DFT results

Crystal  Space group  Functional  Result  experiment
C<sub>18</sub>H<sub>32</sub>CuN<sub>2</sub>O<sub>16</sub>  P-1, #2  r2SCAN+rVV10 shifted to the HSE06 gap  long-wavelength refractive index 1.61; ε<sub>∞</sub> 2.59; 589 nm refractive index 1.63; optical birefringence (λ → ∞) 0.238; 589 nm birefringence 0.255; V-number 48  -
Ba<sub>3</sub>Tb<sub>2</sub>IrO<sub>9</sub>  P-3m1, #164  r²SCAN  barium 5p occupation number per atom 5.9; mean energy of the filled barium 5p states measured from the valence band edge -11.33 eV; terbium 5d occupation number per atom 1.4; mean energy of the filled terbium 5d states measured from the valence band edge -2.38 eV; iridium 5d occupation number per atom 6.0; mean energy of the filled iridium 5d states measured from the valence band edge -4.97 eV  -
BiGeF<sub>7</sub>  P2<sub>1</sub>, #4  HSE  computed direct gap E<sub>g</sub>^dir 6.54 eV; computed energy gap including spin-orbit interaction 5.36 eV; computed min. direct gap (incl. SOC) 5.58 eV  -
Yb<sub>2</sub>In  Pnma, #62  r²SCAN  indium 5p occupation number per atom 2.2; centroid of the occupied In 5p PDOS (E<sub>F</sub> = 0) -1.47 eV  -
CePtAl<sub>4</sub>Ge<sub>2</sub>  R-3m, #166  r²SCAN  cerium 5d density of states at the Fermi energy per eV per cerium atom 0.20; cerium 4f density of states at the Fermi energy per eV per cerium atom 0.82; platinum 5d density of states at the Fermi energy per eV per platinum atom 0.077; aluminum 3p density of states at the Fermi energy per eV per aluminum atom 0.13; germanium 4s density of states at the Fermi energy per eV per germanium atom 0.006; germanium 4p density of states at the Fermi energy per eV per germanium atom 0.13  -
BaPd<sub>2</sub>Bi<sub>2</sub>  P2<sub>1</sub>/m, #11  r2SCAN+rVV10  bismuth 6p occupation number per atom 3.6; centroid of the occupied Bi 6p PDOS (E<sub>F</sub> = 0) -2.87 eV  -
Rb<sub>5</sub>P<sub>3</sub>O<sub>10</sub>  C2/c, #15  r²SCAN  formation energy -2.4 eV atom⁻¹  -
Ag<sub>3</sub>AsSe<sub>4</sub>  Pmn2<sub>1</sub>, #31  r2SCAN with spin–orbit coupling  spin-splitting energy ΔE (VB) 4 meV; spin splitting of the conduction band 0.00 meV; spin-splitting strength α in the conduction band 0.08 eV Å  -
CrFeIr<sub>6</sub>  P-6m2, #187  r²SCAN  computed energy gap including spin-orbit interaction 0.00 eV  -
ZnTe  Pmmn  r2SCAN+rVV10  hole eff. mass (a direction) 0.17 m₀; hole mass parallel to the c-axis 0.82 m₀; b-axis hole effective mass 2.2 m₀  ZnTe (F-43m): hole mass = 0.6 m_e (300 K); ZnTe (zincblende, F-43m): hole mass = 0.68 m_e (300 K)
Nb5Ru10AlB4  P4/m  r²SCAN  unscreened Drude ħω_p 3.18 eV; lowest bare plasma energy over all polarisations 1.99 eV; solar absorptance of an opaque sample 46 %; T<sub>lum</sub> (film thickness 10 nm) 12 %; spectral extent of optical hyperbolicity 0.00 eV; average interband dielectric loss factor ε″ over the 800–2500 nm band 17  -
CuGaICl<sub>3</sub>  P1, #1  HSE  computed direct gap E<sub>g</sub>^dir 3.64 eV; computed energy gap including spin-orbit interaction 3.59 eV; computed min. direct gap (incl. SOC) 3.59 eV  -
BiPCl  C2/m, #12  r2SCAN+rVV10 shifted to the HSE06 gap  RI (λ = 589 nm, ⊥ ab plane) 3.31; RI at 589 nm (along b) 3.71; RI at 589 nm (along a) 4.10  -
CsTl(SeO<sub>4</sub>)<sub>2</sub>  R-3, #148  r²SCAN  atomic volume 18 Å³/atom  -
Ti<sub>6</sub>MnSn<sub>2</sub>  P-62m, #189  r²SCAN  maximum sphere-projected spin moment 1.19 Bohr magnetons  -
RbCeScSe5  Cmcm  r2SCAN+rVV10  energy separation between the two highest valence bands 0.23 eV  -
silver(I) cyanide  R3m, #160  r2SCAN+rVV10  average Bader volume of Ag 22.4 Å^3; average Bader volume of C 10.9 Å^3; average Bader volume of N 16.9 Å^3  -
La<sub>4</sub>CoIn<sub>3</sub>  P4/mmm, #123  r²SCAN  L* value 82; redness (a*) -2; colour coordinate b* 3; chroma (C*<sub>ab</sub>) 4  -
Cu<sub>2</sub>InGa<sub>3</sub>  P-4m2, #115  r²SCAN  copper 3d occupation number per atom 9.7; centroid of the occupied Cu 3d PDOS (E<sub>F</sub> = 0) -3.85 eV; indium 5s occupation number per atom 1.1; centroid of the occupied In 5s PDOS (E<sub>F</sub> = 0) -5.97 eV; indium 5p occupation number per atom 2.1; centroid of the occupied In 5p PDOS (E<sub>F</sub> = 0) -3.94 eV  -
Ag<sub>5</sub>PS<sub>4</sub>Cl<sub>2</sub>  Amm2, #38  r²SCAN  silver 4d occupation number per atom 9.9; mean energy of the filled silver 4d states measured from the valence band edge -2.76 eV; phosphorus 3p occupation number per atom 2.8; sulfur 3p occupation number per atom 4.7; mean energy of the filled sulfur 3p states measured from the valence band edge -3.18 eV; chlorine 3p occupation number per atom 5.6  -
K<sub>2</sub>HfBr<sub>4</sub>Cl<sub>2</sub>  C2/m, #12  r2SCAN+rVV10  effective mass of electrons along the crystallographic b axis 0.98 m₀; electron effective mass along [001] 1.5 m₀  -
Sr<sub>2</sub>(HF<sub>2</sub>)(PF<sub>6</sub>)F<sub>2</sub>  P-1, #2  HSE  computed band gap 8.9 eV  -
Ca<sub>2</sub>IrPt<sub>3</sub>Al<sub>4</sub>  P-4m2, #115  r²SCAN  electric field gradient (EFG) V<sub>zz</sub> at calcium nuclei 0.76 ×10²¹ V/m²; Ca-site field-gradient asymmetry parameter 0.57; magnitude of C<sub>Q</sub>(Ca) 0.748 MHz; highest ν<sub>NQR</sub>(Ca) 0.155 MHz  -
BaCa<sub>3</sub>Zn<sub>4</sub>  P4/mmm, #123  r²SCAN  mean atoms-in-molecules (AIM) charge on Ba 0.98 e; mean atoms-in-molecules (AIM) charge on Ca 1.29 e; mean atoms-in-molecules (AIM) charge on Zn -1.21 e  -
PdIBr  P2<sub>1</sub>/c, #14  r2SCAN+rVV10 shifted to the HSE06 gap  computed excess of the optical onset over the energy gap 0.02 eV; direct absorption edge (α = 10 μm⁻¹) 1.82 eV; direct-transition absorption coefficient α(589 nm) 45 per μm; theoretical maximum power conversion efficiency of a 0.5 μm thick solar cell from direct absorption 29.5 %  -
NbFeB  P-62m  r²SCAN  average Bader volume of Nb 12.1 Å^3; average Bader volume of Fe 10.9 Å^3; average Bader volume of B 10.4 Å^3  -
Ta2Se3S  P-6m2  r2SCAN+rVV10  bulk modulus B 50 GPa  -
La4P2TeS  P2/m  r2SCAN+rVV10  electronic density of states at the Fermi level N(E<sub>F</sub>) 0.41 per eV per atom  -
Rb<sub>3</sub>Cd<sub>2</sub>MnF<sub>9</sub>  P-3m1, #164  r2SCAN+U  electric field gradient (EFG) V<sub>zz</sub> at cadmium nuclei -0.23 ×10²¹ V/m²; Cd-site field-gradient asymmetry parameter 0.05; electric field gradient (EFG) V<sub>zz</sub> at manganese nuclei 0.20 ×10²¹ V/m²; Mn-site field-gradient asymmetry parameter 0.02; magnitude of C<sub>Q</sub>(Mn) 1.60 MHz; highest ν<sub>NQR</sub>(Mn) 0.480 MHz  -
Y2RuB6  Pbam  r²SCAN  mean atoms-in-molecules (AIM) charge on Y 1.75 e; mean atoms-in-molecules (AIM) charge on Ru -0.04 e; mean atoms-in-molecules (AIM) charge on B -0.58 e  -
ZrVCu  Amm2, #38  r²SCAN  worst-axis resistivity scaling figure of merit ρ<sub>0</sub> × λ 23.0 ×10⁻¹⁶ Ω m²; charge-current spin polarization P<sub>j</sub> -15 %  -
K<sub>3</sub>CeSb<sub>2</sub>Te<sub>6</sub>  C2/m, #12  r2SCAN+rVV10  atomic volume 36 Å³/atom  -